Simulation summary

Sc3As2S (Immm) / PBEsol / bulk modulus K 97 GPa